Formula & Space group & Functional & Mean atomic volume [Å3/atom] \\
\hline
BiRuO3 & R3c & PBEsol & 11.8 \\